First-principles data

| compound | space group | theory | remark | magnetic moment per atom [μB/atom] |
|---|---|---|---|---|
| BeB2S4 | P-42m | HSEsol | - | 0.00 |
| Ga2Pt7Mn6 | I4mm, tetragonal | r²SCAN | - | 0.00 |
| GaPtEu | Pnma, orthorhombic | GGA-PBE | - | 0.00 |
| MgMn2Ti3O8 | R-3m | r²SCAN | - | 0.00 |
| Ta4Pd2O13 | P-1, triclinic | r²SCAN | the magnetic order is undecided | 0.02 |
| Os3Mn3SiAs2 | P-62m, hexagonal | r²SCAN | - | 1.46 |
| VCrO3 | P2/c, monoclinic | r2SCAN+U | - | 0.00 |
| InRh2Li | Fm-3m, cubic | r²SCAN | - | 0.00 |
| Sr3Fe2O5Br2 | I4/mmm | r²SCAN | - | 0.00 |
| AcCsI4 | P2/c, monoclinic | GGA-PBE | - | 0.00 |
| BiRbO3 | Pm-3m, cubic | r²SCAN | - | 0.00 |
| IrCsO4 | Pbcm, orthorhombic | r²SCAN | - | 0.00 |